DFT results

| Crystal | Symmetry | System | Theory | Computed smallest direct gap [eV] | expt. |
|---|---|---|---|---|---|
| GeBiSbTe4 | R3m | - | HSE06 | 0.846 | GeBiSbTe4 (trigonal, R-3m): band gap = 0.2 eV |
| ordered In0.5Al0.5P | Pmn21 | - | PBE | 1.514 | In0.5Al0.5P (alloy, F-43m): smallest direct gap = 2.61 eV (film, 6e+17 carriers per cm³, p-type cladding layer in laser structure, photoreflectance) |
| wurtzite AlN | - | - | HSEsol | 5.297 | band gap = 6.1 eV |
| thortveitite-type In2Ge2O7 | - | (110) facet, 10.6 Å film | HSE06@PBE | 3.338 | bulk In2Ge2O7 (C2/m): band gap = 4.43 eV |
| InBi2SbS6 | Cm | sheet, 1 layer | HSE06@PBE | 2.243 | - |
| c-Si | - | (111) facet, 18.8 Å film, hydrogen-capped | r2SCAN | 1.981 | bulk Si (diamond, Fd-3m): smallest direct gap = 3.35 eV (0 K, at zone centre) |
| ordered Mg0.5Zn0.5Te | R3m | (11-20) facet, 4.4 Å film | LDA | 2.528 | - |
| Ga2Al3As5 | Imm2 | - | PBE0@PBE | 2.378 | - |